Computed values

With DFT (PBEsol), we obtain for ordered Mg0.125Cd0.25Zn0.625S (space group P3m1) an electron effective mass of 0.16 electron masses.
Experimentally, unstrained TiO2 (anatase, I41/amd) has an electron mass of 1 m_e (approximate). With GFN1-xTB (tight binding), we obtain for alpha-PbO2-type titanium dioxide (+3% biaxial strain in (010), no Poisson relaxation) (remark: doubtful) an electron effective mass of 3.60 electron masses.
Calculations on GaAlBN3 (space group P3m1) (at 3 GPa) with DFT (r2SCAN) yield an electron effective mass of 0.40 electron masses.
With DFT (PBEsol), we obtain for m-hafnia (ε_biax = +1% in the (010) plane) an electron effective mass of 1.55 electron masses.